DFT results

Si(100)-(2×1):Br with one Br on each dimer atom, etch step (*Si)2(*SiBr)SiBr + HBr(g) → (*Si)(*SiBr)SiBr2 + *SiH (HBr breaking the Si-Si back bond), 1.18 nm² slab cell; transition-state theory on RPBE//r2SCAN+rVV10 (remark: r2SCAN+rVV10 missed its lab check on barriers; a higher saddle may lie on the way; other bonds change too); log10 of the rate of crossing the barrier in s⁻¹ (from the gas at 1 Torr, per free site, 25 °C): -46.0; log10 of the rate of crossing the barrier in s⁻¹ (from the gas at 1 Torr, per free site, 250 °C): -25.1; log10 of the rate of crossing the barrier in s⁻¹ (from the gas at 1 Torr, per free site, 600 °C): -13.9
α-cristobalite SiO2(101) with a single-silanol density of 4.9 × 10^14 cm⁻², etch step (*O)SiF3 + HF(g) → *OH + SiF4(g) (HF breaking the last Si-O back bond, with a neighbouring group of the surface as the proton's relay; once the site has reacted with 2 HF), 1.63 nm² slab cell; transition-state theory on ωB97M-V//r2SCAN+rVV10 with a CCSD(T) cluster correction (remark: r2SCAN+rVV10 missed its lab check on barriers); log10 of the rate of crossing the barrier in s⁻¹ (from the gas at 1 Torr, per free site, 25 °C): -21.5; log10 of the rate of crossing the barrier in s⁻¹ (from the gas at 1 Torr, per free site, 250 °C): -12.1; log10 of the rate of crossing the barrier in s⁻¹ (from the gas at 1 Torr, per free site, 600 °C): -7.1; log10 of the rate constant of crossing the barrier in s⁻¹ (from the adsorbed state, 25 °C): -21.3; log10 of the rate constant of crossing the barrier in s⁻¹ (from the adsorbed state, 250 °C): -7.8; log10 of the rate constant of crossing the barrier in s⁻¹ (from the adsorbed state, 600 °C): -0.6
Cl-terminated Si0.5Ge0.5(100)-(2×1) with one Cl per dimer atom, etch step (*Ge)(*Si)GeCl2 + HCl(g) → (*Si)GeCl3 + *GeH (HCl breaking the Ge-Ge back bond; once the site has reacted with 1 Cl2), at the Ge that starts bonded to Cl at 2.18, Cl at 2.27, Si at 2.44 and Ge at 2.52 Å, whose 2.52 Å bond breaks, 1.22 nm² cell; transition-state theory on rev-vdW-DF2//r2SCAN+rVV10 (remark: r2SCAN+rVV10 missed its lab check on barriers; includes the strain of a crowded layer; one random arrangement of the alloy); log10 of the rate of crossing the barrier in s⁻¹ (from the gas at 1 Torr, per free site, 25 °C): -16.3; log10 of the rate of crossing the barrier in s⁻¹ (from the gas at 1 Torr, per free site, 250 °C): -7.8; log10 of the rate of crossing the barrier in s⁻¹ (from the gas at 1 Torr, per free site, 600 °C): -3.1; log10 of the rate constant of crossing the barrier in s⁻¹ (from the adsorbed state, 25 °C): -9.7
NH2/NH-terminated β-Si3N4(0001) (6.0 NH2/nm², 6.0 NH/nm²), etch step (*N)2HfF2 + H2O(g) → (*N)HfF2(OH) + *NH (H2O breaking the Hf-N back bond; once the site has reacted with 1 HF; Hf in place of the reacting Si atom; the site also has a dative bond to *NH; the site also has a dative bond to *NH2), A_cell = 1.50 nm²; transition-state theory on rev-vdW-DF2//r2SCAN+rVV10 (remark: r2SCAN+rVV10 missed its lab check on barriers; a higher saddle may lie on the way); log10 of the rate of crossing the barrier in s⁻¹ (from the gas at 1 Torr, per free site, 25 °C): -9.9; log10 of the rate of crossing the barrier in s⁻¹ (from the gas at 1 Torr, per free site, 250 °C): -5.0; log10 of the rate of crossing the barrier in s⁻¹ (from the gas at 1 Torr, per free site, 600 °C): -2.3; log10 of the rate constant of crossing the barrier in s⁻¹ (from the adsorbed state, 25 °C): -8.3; log10 of the rate constant of crossing the barrier in s⁻¹ (from the adsorbed state, 250 °C): 0.2; log10 of the rate constant of crossing the barrier in s⁻¹ (from the adsorbed state, 600 °C): 4.7
hydrogen-covered germanium (110) surface, reaction SnCl4(g) + H* → SnCl3* + HCl(g) (exchange with a surface group; the two bonds swap partners) at a surface Ge atom, in-plane supercell area 1.36 nm²; transition-state theory on HSE06-D3(BJ)//r2SCAN+rVV10 with a ωB97M-V cluster correction (remark: not checked against measurements); log10 of the rate of crossing the barrier in s⁻¹ (from the gas at 1 Torr, per free site, 300 °C): -10.7; log10 of the rate of crossing the barrier in s⁻¹ (from the gas at 1 Torr, per free site, 400 °C): -8.7; log10 of the rate of crossing the barrier in s⁻¹ (from the gas at 1 Torr, per free site, 500 °C): -7.3; log10 of the rate constant of crossing the barrier in s⁻¹ (from the adsorbed state, 300 °C): -3.0; log10 of the rate constant of crossing the barrier in s⁻¹ (from the adsorbed state, 400 °C): -0.6; log10 of the rate constant of crossing the barrier in s⁻¹ (from the adsorbed state, 500 °C): 1.2